DFT results

## Pd3Pt (space group P-6m2)
DFT-r2SCAN results
magnetic moment: 0.42 μB/atom

## Ag1 F8 Rb6 (space group P-1)
DFT-r2SCAN results
magnetisation: 0.038 T